Computed values

Ti5Ge3 (P63/mcm, hexagonal), neutral vacant Ge site, 32-atom supercell by PBEsol → average outward displacement of the defect's nearest neighbors -0.019 angstrom, maximum change in position of a host atom 0.167 angstrom